crystal & theory & remark & harmonic Gibbs free energy of adsorption at 10 Pa and 200 °C [eV] & harmonic Gibbs free energy of adsorption at 10 Pa and 300 °C [eV] & harmonic Gibbs free energy of adsorption at 10 Pa and 400 °C [eV] \\
\hline
Mo((CH3)3CN)2(N(CH3)2)2 adsorbed on Mo(321) & r²SCAN+rVV10//rev-vdW-DF2 & the same calculation in rev-vdW-DF2 missed its lab check on binding energies; some starts fell apart, so it may be short-lived & -3.51 & -3.12 & -2.74 \\
HCN adsorbed on the Ru (10-15) facet & rev-vdW-DF2 & this method missed its lab check on binding energies & -1.43 & -1.17 & -0.91 \\